Calculated properties

When the gas-phase reaction PCl2I → PCl2 + I is calculated with PBE0-D3(BJ), the P-I distance to the leaving ligand in the reactant is 2.451 Å, the total Wiberg-Mayer bond order to the leaving ligand is 0.99, the relaxed force constant of the bond that breaks is 158 N/m, the Bader charge on the leaving ligand in the reactant is -0.14 e and the electronic dissociation energy to unrelaxed fragments is 220 kJ/mol.